Calculated properties

Ta5Cu (C2/m) was studied in DFT-PBEsol, where its bulk modulus B equals 202 GPa.

Hf3Ba2O8 (C2/m, #12) was studied in DFT-r2SCAN, where its bulk modulus B equals 114 GPa.

TaRhNi4 (F-43m) was studied in MACE-MPA-0 (machine-learned potential), where its bulk modulus B equals 255 GPa.

Within SevenNet-0 (machine-learned potential), SrIn2I4 (C2/m) is found to have a bulk modulus B of 7 GPa.

Within DFT-PBEsol, Ni3Ru2Si5 (Cmmm, #65) is found to have a bulk modulus B of 224 GPa.

Zn4Ru (I4/m, #87) was studied in MACE-MPA-0 (machine-learned potential), where its bulk modulus B equals 95 GPa.

Within PET-OMat-S (machine-learned potential), Ta3NbC5 (Cm) is found to have a bulk modulus B of 249 GPa.

WZrMn2O8 (Cmmm, #65) was studied in DFT-PBEsol (remark: not the ground state), where its bulk modulus B equals 148 GPa.

Co2RhIr5Zr8 (Cm, #8) was studied in SevenNet-l3i5 (machine-learned potential), where its bulk modulus B equals 148 GPa.

Within DFT-PBEsol, Y4BS3 (Cmmm, #65) is found to have a bulk modulus B of 95 GPa.

Within SevenNet-0 (machine-learned potential), SnInPt2Ba (P2_1/m, #11) is found to have a bulk modulus B of 75 GPa.

Within MACE-MPA-0 (machine-learned potential), In3Pd7 (C2/m, #12) is found to have a bulk modulus B of 124 GPa.

Within SevenNet-0 (machine-learned potential), YTeO (Cmce, #64) is found to have a bulk modulus B of 86 GPa.

GaHg2V (P4/mmm, #123) was studied in DFT-HSE06, where its bulk modulus B equals 112 GPa.

Within MACE-MPA-0 (machine-learned potential), NbWMo4 (Cmm2) is found to have a bulk modulus B of 302 GPa.

V3W2Al (P4/mmm) was studied in PET-OMat-S (machine-learned potential), where its bulk modulus B equals 191 GPa.

Al4GaInP2Sb4 (Cm, #8) was studied in PET-OMat-S+D3(BJ) (machine-learned potential), where its bulk modulus B equals 59 GPa.

Within PET-MAD-S 1.6 (machine-learned potential), Cd2RaP2 (I4/mmm, #139) is found to have a bulk modulus B of 46 GPa.

Within MACE-MPA-0 (machine-learned potential), ZnLa8 (I4/mmm, #139) is found to have a bulk modulus B of 27 GPa.

rutile IrO2 was studied in MACE-MPA-0 (machine-learned potential), where its bulk modulus B equals 256 GPa.

Ag3Cu2Pt (Cm, #8) was studied in PET-OMAD-S (machine-learned potential), where its bulk modulus B equals 146 GPa.

In6Ir4Ba (I-42m, #121) was studied in DFT-PBEsol, where its bulk modulus B equals 112 GPa.

Al4MgSr (P6/mmm, #191) was studied in PET-OMat-S (machine-learned potential), where its bulk modulus B equals 42 GPa.

Y2Sc2GeBiTe2 (P2/m, #10) was studied in DFT-PBEsol, where its bulk modulus B equals 66 GPa.

Al4AuPd (P4/mmm, #123) was studied in DFT-PBEsol, where its bulk modulus B equals 117 GPa.

Within DFT-PBEsol, VHfO4 (C2/m, #12) is found to have a bulk modulus B of 152 GPa.

Within DFT-HSE06, Bi3Cs3S3TeSe2 (Cm, #8) is found to have a bulk modulus B of 26 GPa.

Within PET-OMat-S (machine-learned potential), BaMgIn3 (I-4m2) is found to have a bulk modulus B of 35 GPa.

Within SevenNet-l3i5 (machine-learned potential), SnPt8 (I4/mmm, #139) is found to have a bulk modulus B of 221 GPa.

Si3CSn2 (Cm, #8) was studied in DFT-PBEsol, where its bulk modulus B equals 88 GPa.

RbCs3Te2Cl8Br4 (P-4m2, #115) was studied in PET-MAD-S 1.6 (machine-learned potential), where its bulk modulus B equals 12 GPa.

Within DFT-r2SCAN, InCdZnCuS4 (I-4, #82) is found to have a bulk modulus B of 71 GPa.